DFT results

Compound  System  Theory  Total spin-up minus spin-down population of the Fe atoms [electrons]  Total spin-up minus spin-down population of the Ge atoms [electrons]
Ge  Fe interstitial, at the measured lattice, charge +1, spin 3/2, about C3v symmetry  r²SCAN on HSE06 geometries  2.77  0.23